Calculated properties

Formula; Symmetry; Theory; Remark; Highest zone-center phonon frequency [cm-1]
Mg2CdSc6In3 intermetallic; C2/m, no. 12; r2SCAN; without LO-TO splitting; 286